Simulation summary

compound, space group, method, E_f [eV atom⁻¹]
AgNi2SbO4, P4/nmm, PBE+U, -1.06